Computed values

- a-InGaZnO4 obtained at a quenching rate of 270 K ps⁻¹, O atom (bonded to 2 In and 1 Zn; to 2 In and 2 Zn without the defect; 2.23 Å from the defect) at an O vacancy (charge +2; the missing O was bonded to 2 In and 2 Zn; nearest metals In at 2.4 Å, Zn at 2.4 Å, In at 2.4 Å, Zn at 2.5 Å and Zn at 3.2 Å): r2SCAN (remark: such values missed their lab check; a learned potential made the glass) electric quadrupole coupling constant C_Q of the O-17 nucleus 4.55 MHz, electric field gradient asymmetry parameter 0.49